Calculated properties

Crystal	Space group	Case	Functional	Formation energy E_f [eV]
Al3Cu2PtZr3	No. 157	neutral vacancy on the Zr sublattice, vs. pure elements, 27 atoms/cell	r²SCAN+SOC	3.94